Computed values

According to r2SCAN + dilute-defect thermodynamics, PdSi [Pnma, #62] (Pd-rich by 0.2 at.%) (remark: this method missed its lab check on diffusion in compounds; a lower path may exist) has an apparent activation energy for a-axis diffusion by the Pd vacancy mechanism at 300 °C, vacancy formation plus migration of 3.91 eV, an Ea = E_f + Em for diffusion along [100] mediated by Pd antisite-vacancy pairs at 300 °C, effective value of 1.35 eV, an Ea = E_f + Em for diffusion along [100] mediated by Si antisite-vacancy pairs at 300 °C, effective value of 6.68 eV, a Q2V,eff (∥ a, 300 °C), E_f,2V + Em,2V of 2.43 eV and an effective activation energy for Si interstitial-mediated diffusion along the a axis at 300 °C (formation + migration) of 4.33 eV.

At the PBE0-D3(BJ) level, the gas-phase reaction Ti(iPr)(NMe2)3 → Ti(NMe2)3 + iPr shows a bond strength as the dissociation enthalpy at T = 298 K of 220.1 kJ mol⁻¹ and an entropy change of the reaction at 298 K and 1 bar of 194 J/(mol K).

According to ωB97M(2) with measured sublimation enthalpies and rev-vdW-DF2's formation energy of the solid, the reaction 1/2 [CoCl2]2(g) + Si3H8(g) → CoSi2(s) + SiCl2(g) + 4 H2(g) (remark: the same calculation in ωB97M-V missed its lab check) has a 298 K reaction enthalpy of -2.30 eV.

At the r²SCAN level, an Au substitutional (Au_Nb) in bcc Nb (remark: the same calculation in PBEsol missed its lab check) shows a diagonal component of the isotropic elastic dipole tensor, P11 = P22 = P33 (positive for lattice expansion) of -2.2 eV.

According to r²SCAN, a stack of amorphous SiO2 on rutile SnO2(101) (interface 2) (remark: one small model of the interface; the same calculation in HSE06 missed its lab check) has a valence band offset (VBM of rutile SnO2 less that of amorphous SiO2) of 0.40 eV and a conduction band offset (CBM of amorphous SiO2 less that of rutile SnO2) of 4.18 eV.

According to a collision-limit estimate on ωB97M-V//PBE0-D3(BJ), the gas-phase reaction Zr(OH)(OMe)3 → Zr(OMe)3 + OH (remark: not checked against measurements) has a log10 of an upper bound on the high-pressure rate constant in s⁻¹ at 200 °C of -39.7, a log10 of an upper bound on the high-pressure rate constant in s⁻¹ at 300 °C of -29.6 and a log10 of an upper bound on the high-pressure rate constant in s⁻¹ at 400 °C of -22.6.

At the r2SCAN on r2SCAN+rVV10 geometries level, an N atom (in NO; bonded to O, and to 3 Cu of the surface) of reacted FNO (split into F (on Cu) and NO (on Cu)) on bare (111)-oriented copper surface (adsorption density 1.14 nm⁻²) (remark: other products may be lower) shows a Bader effective charge of nitrogen in the ground state of -0.13 e, a Bader charge on N in the core-hole state, including the charge of the hole of -0.52 e and an extra electrons in the adsorbate's Bader volumes with the core hole relative to the ground state (overestimate of charge transfer) of 1.15.

According to scalar-relativistic CCSD(T), a free pair of neutral hydrogen and germanium atoms (energies in the center-of-mass system, collision at zero impact parameter, lowest state found) (remark: not checked against measurements) has a classical turning point at 1000 eV of 0.1647 Å and a classical turning point at 3000 eV of 0.0843 Å.

At the transition-state theory on r2SCAN+rVV10 level, the reaction Si-Si + HF → Si-F + H-Si of one molecule with one Si-Si bond in amorphous Si₅₂N₅₆H₁₆ (a model of Si-rich SiN:H at 13 at.% H concentration) (for cleavage of one 2.6 Å bond chosen for its low TS energy, with attack on Si bound to 2 N and 2 Si, the leaving-group Si joined to 1 N and 3 Si at 109°, 112° and 126° to the cleaved bond) (remark: not checked against measurements; the glass is a bond-switching model; may be several orders of magnitude too high; no tunnelling or back reaction) shows a log₁₀ k (k in s⁻¹, from the reactant complex, 25 °C) of -1.9 and a log10 of the rate in s⁻¹, normalized per bond, at the equilibrium gas loading for 1 bar and 25 °C of -1.9.

At the r²SCAN level, HfO₂ in space group Pca2₁ (No. 29) (in-plane cell vectors of the polar phase's (001) plane scaled by +2% biaxial strain, own orientation of lowest energy) (remark: not checked against measurements) shows a computed electronic band gap of 4.97 eV.

According to LC-ωPBE-D3(BJ)/SMD//B3LYP-D4, the aqueous cleavage of the Si-O bond of Si(OH)2F-OSi(OH)3 (a cluster model of SiO2) by water (helped by NH4⁺) (3 further explicit waters, etchant at 1 mol/L, associative path) (remark: this method missed its lab check) has a ΔG(separated reactants → adduct IM3) at 25 °C of 57.2 kJ mol⁻¹ and a G_rel of the product complex (25 °C, reference: infinitely separated reactants) of 32.2 kJ mol⁻¹.

According to r2SCAN+rVV10, H2 adsorbed on clean (110) surface of RuO₂ (slab cell with a surface area of 1.18 nm²) (remark: r2SCAN+rVV10's magnetism here may be an artefact) has a nearest-neighbour distance from the molecule's H to surface Ru of 1.93 Å, a largest relative increase in intramolecular H–H bond length on adsorption of 6 % and a net QTAIM (Bader) charge of the adsorbed species of 0.06 e.

At the transition-state theory on r2SCAN+rVV10 (no better than guessing on published processes) level, the initial uptake of tricarbonyl(trimethylenemethane)ruthenium after the inhibitor bis(dimethylamino)dimethylsilane (100 Pa; a layer with a one-molecule gap in each cell wherever it stays, which leaves SiOCH with none) on bare Pt(111) versus methylated amorphous SiO₂ (a model of SiOCH), with 2.8 Si-CH₃ and 1.4 OH per nm² (gas-phase precursor at a pressure of 10 Pa) (remark: this method missed its lab check on sticking probabilities; first steps on ideal surfaces, not a film's selectivity; one patch of a glass that a learned potential made; the limits are for a further step that takes 1 s or no time; the slab may have a lower form; this approach missed its lab check on selectivity; uptake on Pt(111) may be too high; uptake on SiOCH may be too low) shows a lower bound on the uptake rate on Pt(111) relative to that on SiOCH at 250 °C, as log10 of 9.7, a lower bound on the uptake rate on Pt(111) relative to that on SiOCH at 350 °C, as log10 of 8.9, a maximum log10 ratio of uptake rates, Pt(111) over SiOCH, at 250 °C (upper bound) of 11.1 and a maximum log10 ratio of uptake rates, Pt(111) over SiOCH, at 350 °C (upper bound) of 12.2.

At the r2SCAN+rVV10 level, a free-standing (11-20) film of 3 cation layers cut from wurtzite (P63mc) AlN (bare) (remark: not checked against measurements) shows an E_surf (mean of both faces) of 2.81 J m⁻², a total energy with respect to the bulk wurtzite structure (space group P63mc) of 1560.5 meV per cation and a size of the vacuum-level shift from one face to the other of 0.00 eV.

At the r2SCAN ΔSCF level, a Ga atom (neighbours O at 1.82, 1.83 and 1.87 Å; H at 1.62 Å; nearest metal Ga at 3.05 Å; 1.62 Å from the defect) at an O vacancy holding one H (charge -1; as H on metal; the missing O was bonded to 1 In, 1 Ga and 1 Zn; nearest metals Ga at 1.8 Å, Zn at 1.9 Å, In at 2.6 Å, Ga at 2.8 Å and Ga at 3.4 Å) in low-density a-InGaZnO₄ model with ρ = 5.53 g·cm⁻³ (remark: not checked against measurements; a learned potential made the glass; metals trap two of the electrons, and in HSE06 such forms are almost never as stable as charge +1; without the cell's charged background, about 0.2 eV higher per unit of positive charge) shows a ΔEB(Ga 2p) with respect to the pristine-film Ga average of 0.83 eV.

According to ωB97M-V/SMD//B3LYP-D4, Si–O bond cleavage in Si(OH)₃-OSiH₃ (SiO₂ cluster model) by HF with HCl in aqueous solution (3 more waters included explicitly, 1 mol dm⁻³ etchant with its components already associated, proceeds associatively) (remark: this method missed its lab check) has an electronic complexation energy (reactant complex minus separated reactants) of -52.1 kJ mol⁻¹, an electronic energy ΔE of transition state 1 (hydrogen transfer and Si–F bond formation) referenced to the free reactants of -19.5 kJ mol⁻¹, an electronic energy of formation of the first intermediate (adduct) from the isolated reactants of -38.7 kJ mol⁻¹, an electronic energy of the second transition state (hydrogen transfer) with respect to the isolated reactants of -41.8 kJ mol⁻¹, an Eel(INT2, adduct) − Eel(separated reactants) of -49.2 kJ mol⁻¹ and a ΔEel of the Si–O bond-breaking transition state TS3 vs. separated reactants of -46.0 kJ mol⁻¹.